First-principles data

Crystal  Case  Method  Remark  Segregation energy relative to a substitutional site in bulk W (negative = favorable segregation) [eV]
W(P) Σ3 (111)/[1$\bar{1}$0] symmetric tilt grain boundary, bcc W host with P at the boundary  one solute per 0.70 nm² of GB, occupying the W site that is most compressed  r2SCAN  this method missed its lab check  -2.21